We ran DFT-r2SCAN on Ba4PtGa4 (space group P42/nmc, no. 137) and found that its calculated E_g (with SOC) is 0.00 eV. We ran DFT-r2SCAN on HfRu4Zn2Ge (space group P4/mmm) and found that its calculated E_g (with SOC) is 0.00 eV. When Ra4Pd (space group P2/m, no. 10) is calculated with r2SCAN+rVV10, the calculated E_g (with SOC) is 0.00 eV. We ran DFT-r2SCAN on TiTa2Al2 (space group P4/mbm, no. 127) and found that its calculated E_g (with SOC) is 0.00 eV. When Sr6Au5Sb (space group Immm, no. 71) is calculated with DFT-r2SCAN, the calculated E_g (with SOC) is 0.00 eV. We ran DFT-r2SCAN on Au2InSb (space group R-3m, no. 166) and found that its calculated E_g (with SOC) is 0.00 eV. We ran r2SCAN+rVV10 on Tm2YIn3Te6 (space group C2/m, no. 12) (remark: 4f levels left out) and found that its calculated E_g (with SOC) is 0.00 eV. When SrAgAu (space group C2/m, no. 12) is calculated with DFT-r2SCAN, the calculated E_g (with SOC) is 0.00 eV. We ran DFT-r2SCAN on CaAu5Al (space group I-4m2) and found that its calculated E_g (with SOC) is 0.00 eV. When CuMnSn2Te5 (space group Cmc21, no. 36) is calculated with r2SCAN+rVV10, the calculated E_g (with SOC) is 0.00 eV. When KTlAu2Te2 (space group P-3m1, no. 164) is calculated with DFT-HSE06, the calculated E_g (with SOC) is 0.00 eV. We ran DFT-r2SCAN on CuAu4Zn3 (space group I4/mmm, no. 139) and found that its calculated E_g (with SOC) is 0.00 eV.